Calculated properties

Task: estimate the r2SCAN+rVV10 result for RbUI4 in C2/m, #12.
Answer: electron effective mass along the b axis 0.56 m₀, electron mass 4° off the a-axis 3.2 m₀ and electron effective mass in a direction tilted 4 degrees from the perpendicular to the ab plane 44 m₀

Q: What does r2SCAN give for Nb4Co5Sb5 in I-4, #82?
A: The mn* parallel to the (001) plane is 2.1 m₀ and the electron effective mass along [001] is 1.9 m₀.

Q: What does r2SCAN give for CaSbF5 in C2/c, #15?
A: The electron effective mass along [001] is 1.6 m₀ and the electron effective mass along the b axis is 2.3 m₀.

Task: estimate the r2SCAN result for GaTaO4 in Pnc2, #30.
Answer: conduction-band effective mass along a 0.76 m₀, electron effective mass along [001] 1.7 m₀ and electron effective mass along the b axis 4.7 m₀